DFT results

* Ag$_8$InTe$_6$ (space group No. 1), distant pair: r2SCAN meta-GGA (remark: doubtful: the cells may differ in a second way, such as a distortion that only some of them made, so their differences needn't come from the stated change) defect–defect interaction energy (negative if attractive) 0.187 eV
* Al$_{23}$N$_{24}$Na (space group No. 146): DFT-LDA max. atomic spin moment m$_s$ 0.526 Bohr magnetons
* Rh$_3$Zn$_2$Zr (space group No. 164), V$_{\mathrm{Zn}}^{0}$ (site 1 of 3), supercell size: 36 atoms: DFT (PBEsol) DOS near E$_F$ (about ±0.4 eV) 0.421 states/eV per atom
* ZrTiNb2Ge2 (space group Fmm2): DFT (PBEsol) atomic volume 17.4 Å³/atom
* ordered In$_{0.75}$Ga$_{0.25}$Te$_{0.375}$Se$_{0.625}$ (space group No. 156), V$_{\mathrm{In}}^{0}$ (site 4 of 6), supercell size: 48 atoms: r²SCAN+D3(BJ) calculated largest gap near E$_F$ 0.206 eV, calculated ε(lowest unoccupied) − ε(highest occupied) 0.000 eV
* AgPtScZn (space group No. 216), (110) surface plane, t$_{film}$ = 9.0 Å: DFT (PBEsol) work function φ 4.18 eV
* LiLuTe2 (space group R-3m), (11-20) surface, 14.7 Å film: r2SCAN meta-GGA E$_{vac}$ − E$_{VBM}$ 5.02 eV
* D022 Al$_3$Ta, substitutional vanadium impurity at the tantalum site, 1/9 substitution: OFR2 DOS near E$_F$ (about ±0.4 eV) 0.189 states/eV per atom